Compound & Symmetry & Case & Theory & Remark & Result \\
\hline
zinc-blende GaAs & F-43m & +2% biaxial strain in the (110) plane & PBEsol & - & E$_{strained}$ − E$_{unstrained}$ 7.957 meV atom⁻¹; average of the two in-plane principal stresses (tension taken as positive) 2.864 GPa \\
tetragonal CdF$_{2}$ & P4$_{2}$/mnm & -1.2% biaxial strain in the (001) plane & PET-MAD-S 1.6 (machine-learned potential) & - & E$_{strained}$ − E$_{unstrained}$ 1.199 meV atom⁻¹; average of the two in-plane principal stresses (tension taken as positive) -1.065 GPa \\
monoclinic Mg$_{5}$ZnO$_{6}$ & C2/m & +2% biaxial strain in the (001) plane & rigid-ion Morse (force field) & - & E$_{strained}$ − E$_{unstrained}$ 7.470 meV atom⁻¹; average of the two in-plane principal stresses (tension taken as positive) 6.068 GPa \\
Ca2WTeO8 & I-4 & -3% biaxial strain in the (100) plane, other dimensions held & PBEsol & - & E$_{strained}$ − E$_{unstrained}$ 15.55 meV atom⁻¹; average of the two in-plane principal stresses (tension taken as positive) -6.430 GPa \\
trigonal ScAlN$_{2}$ & P3m1 & -0.75% uniaxial strain along [0001] & SevenNet-l3i5+D3(BJ) (machine-learned potential) & - & E$_{strained}$ − E$_{unstrained}$ 0.240 meV atom⁻¹; σ (uniaxial, tension positive) -0.814 GPa \\
tetragonal RhCuAl$_{2}$ & P4/mmm & +2% biaxial strain in the (001) plane, other dimensions held & PET-OMAD-S (machine-learned potential) & - & E$_{strained}$ − E$_{unstrained}$ 10.01 meV atom⁻¹; average of the two in-plane principal stresses (tension taken as positive) 5.858 GPa \\
tetragonal Zn$_{4}$SSe$_{2}$Te & I-4 & +2.25% uniaxial strain along [100], other dimensions held & PBE & - & E$_{strained}$ − E$_{unstrained}$ 2.643 meV atom⁻¹; σ (uniaxial, tension positive) 1.716 GPa \\
monoclinic ScAlSi$_{2}$O$_{7}$ & C2 & +1.5% biaxial strain in the (100) plane, other dimensions held & SevenNet-l3i5 (machine-learned potential) & - & E$_{strained}$ − E$_{unstrained}$ 5.214 meV atom⁻¹; average of the two in-plane principal stresses (tension taken as positive) 5.071 GPa \\
monoclinic NbSnS$_{4}$ & P2/m & -2.25% uniaxial strain along [010], other dimensions held & PBE+D3(BJ) & doubtful & E$_{strained}$ − E$_{unstrained}$ 4.132 meV atom⁻¹ \\
tetragonal Sr$_{3}$Ru$_{2}$O$_{7}$ & - & -1.5% uniaxial strain along [110] & SevenNet-l3i5 (machine-learned potential) & - & E$_{strained}$ − E$_{unstrained}$ 1.179 meV atom⁻¹; σ (uniaxial, tension positive) -1.861 GPa \\
orthorhombic Ga$_{3}$P$_{2}$As & Imm2 & -1.2% uniaxial strain along [001] & GFN1-xTB (tight binding) & - & E$_{strained}$ − E$_{unstrained}$ 0.688 meV atom⁻¹; σ (uniaxial, tension positive) -0.798 GPa \\
rhombohedral Sb & - & +2.4% uniaxial strain along [0001] & SCAN & - & E$_{strained}$ − E$_{unstrained}$ 2.385 meV atom⁻¹; σ (uniaxial, tension positive) 1.098 GPa \\
trigonal CdZnSe$_{2}$ & P3m1 & -3% uniaxial strain along [1-100], other dimensions held & PBEsol & - & E$_{strained}$ − E$_{unstrained}$ 6.436 meV atom⁻¹; σ (uniaxial, tension positive) -2.520 GPa \\
monoclinic MgZn$_{3}$SSe$_{3}$ & Pm & +2% biaxial strain in the (001) plane & MACE-MPA-0 (machine-learned potential) & - & E$_{strained}$ − E$_{unstrained}$ 3.635 meV atom⁻¹; average of the two in-plane principal stresses (tension taken as positive) 1.205 GPa \\
tetragonal InGa$_{2}$As$_{3}$ & I-4m2 & -1.2% biaxial strain in the (001) plane & PBE+D3(BJ) & - & E$_{strained}$ − E$_{unstrained}$ 2.223 meV atom⁻¹; average of the two in-plane principal stresses (tension taken as positive) -1.166 GPa \\
orthorhombic Ga$_{2}$BAs$_{3}$ & Imm2 & -2% biaxial strain in the (010) plane & LDA & - & E$_{strained}$ − E$_{unstrained}$ 9.681 meV atom⁻¹; average of the two in-plane principal stresses (tension taken as positive) -4.206 GPa \\
HfZrSe4 & C2/m & +2.25% shear strain between [010] and [001] & PET-OMat-S+D3(BJ) (machine-learned potential) & - & E$_{strained}$ − E$_{unstrained}$ 1.748 meV atom⁻¹; shear stress τ 1.017 GPa \\
monoclinic MgZn$_{4}$O$_{5}$ & Cm & -1.2% biaxial strain in the (100) plane & MACE-MPA-0 (machine-learned potential) & - & E$_{strained}$ − E$_{unstrained}$ 2.115 meV atom⁻¹; average of the two in-plane principal stresses (tension taken as positive) -2.280 GPa \\
Se5Te & C2 & -3% biaxial strain in the (010) plane & PBE+D3(BJ) & - & E$_{strained}$ − E$_{unstrained}$ 11.70 meV atom⁻¹; average of the two in-plane principal stresses (tension taken as positive) -2.497 GPa \\
orthorhombic RhCo$_{3}$ & Pmm2 & -1.5% uniaxial strain along [001] & MACE-MPA-0 (machine-learned potential) & - & E$_{strained}$ − E$_{unstrained}$ 2.333 meV atom⁻¹; σ (uniaxial, tension positive) -4.226 GPa \\
GaAl3B2As6 & Cm & -1.5% biaxial strain in the (001) plane & PET-OMat-S (machine-learned potential) & - & E$_{strained}$ − E$_{unstrained}$ 4.467 meV atom⁻¹; average of the two in-plane principal stresses (tension taken as positive) -2.453 GPa \\
monoclinic Ti$_{2}$PtPdSi$_{4}$ & Pm & -1.2% biaxial strain in the (100) plane & MACE-MPA-0 (machine-learned potential) & doubtful: it relaxed to a cell whose proportions differ from the given one's by over 8% & E$_{strained}$ − E$_{unstrained}$ 1.268 meV atom⁻¹; average of the two in-plane principal stresses (tension taken as positive) -1.085 GPa \\
monoclinic Ta$_{3}$VO$_{10}$ & Pm & +1.5% biaxial strain in the (100) plane, other dimensions held & r2SCAN & - & E$_{strained}$ − E$_{unstrained}$ 9.285 meV atom⁻¹; average of the two in-plane principal stresses (tension taken as positive) 7.137 GPa \\
CaH2O2 & - & sheet, +1.5% biaxial strain in its plane & PBE & - & E$_{strained}$ − E$_{unstrained}$ 1.528 meV atom⁻¹; average in-plane stress σ$_{2D}$ (+ tensile, − compressive) 0.893 N/m \\
orthorhombic Nb$_{2}$CN & Imm2 & +0.5% biaxial strain in the (001) plane & SevenNet-0 (machine-learned potential) & - & E$_{strained}$ − E$_{unstrained}$ 1.036 meV atom⁻¹; average of the two in-plane principal stresses (tension taken as positive) 2.878 GPa \\
monoclinic MgCd$_{3}$Zn$_{2}$O$_{6}$ & Cm & +1.6% biaxial strain in the (001) plane & PBE & - & E$_{strained}$ − E$_{unstrained}$ 2.911 meV atom⁻¹; average of the two in-plane principal stresses (tension taken as positive) 2.008 GPa \\
tetragonal MgCdTe$_{2}$ & I-42d & +3% uniaxial strain along [001] & PBE0 & doubtful: it includes the strain energy of another functional's geometry & E$_{strained}$ − E$_{unstrained}$ 1.676 meV atom⁻¹ \\
3R-CuInO$_{2}$ & - & -2% uniaxial strain along [0001] & PET-OMat-S+D3(BJ) (machine-learned potential) & - & E$_{strained}$ − E$_{unstrained}$ 4.147 meV atom⁻¹; σ (uniaxial, tension positive) -4.772 GPa \\
MgHf2O5 & Cmcm & -0.5% biaxial strain in the (010) plane & SevenNet-0 (machine-learned potential) & - & E$_{strained}$ − E$_{unstrained}$ 0.518 meV atom⁻¹; average of the two in-plane principal stresses (tension taken as positive) -1.236 GPa \\
A15 V3Si & Pm-3n & +3% biaxial strain in the (001) plane & PET-OMat-S (machine-learned potential) & - & E$_{strained}$ − E$_{unstrained}$ 16.09 meV atom⁻¹; average of the two in-plane principal stresses (tension taken as positive) 7.051 GPa \\
trigonal MoHf2CN2 & P3m1 & -1.5% biaxial strain in the (0001) plane & PET-OMat-S (machine-learned potential) & - & E$_{strained}$ − E$_{unstrained}$ 6.947 meV atom⁻¹; average of the two in-plane principal stresses (tension taken as positive) -6.264 GPa \\
trigonal Li$_{2}$SnN$_{2}$ & P-3m1 & +0.5% uniaxial strain along [0001] & PBEsol & - & E$_{strained}$ − E$_{unstrained}$ 0.097 meV atom⁻¹ \\